Computed values

formula & space group & system & theory & result & lab value \\
\hline
Heusler Co2MnGa & - & j: 0.5, double counting: fixed, bands: r2scan, kelvin: 600 & r2SCAN+DMFT at 600 K with J = 0.5 eV and a fixed double counting & change in resistivity ρ on lowering the assumed scattering rate from Γ to Γ/10 17 %; S²σ (paramagnetic, DMFT, T = 600 K) 1.5 μW/(cm K²); electronic contribution to the thermal conductivity of the paramagnetic phase at 600 K (DMFT) 7.8 W/m-K & - \\
La2InTe(10-14) & R-3m & - & r2SCAN & work function φ 2.61 eV & - \\
Sc3Ti5N8 & R-3m & - & r2SCAN & phonon-limited resistivity at 300 K along the most conductive direction (r2SCAN) 22.91 μΩ cm; resistivity anisotropy ρ_max/ρ_min (r2SCAN) 1.04; r2SCAN electron-phonon resistivity at 77 K in the Ziman approximation 1.81 μΩ cm; r2SCAN relative temperature coefficient of the electron-phonon resistivity, d(ln ρ)/dT, at 300 K 0.452 % per K; r2SCAN Drude scattering time τ at 300 K 7.6 fs; Drude plasma frequency calculated with r2SCAN 5.26 eV & - \\
BaAl2O4 & P63 & - & r2SCAN & formation energy per atom -3.33 eV per atom & BaAl2O4 (hexagonal, P63): formation enthalpy = -2324.2 kJ/mol (298 K) \\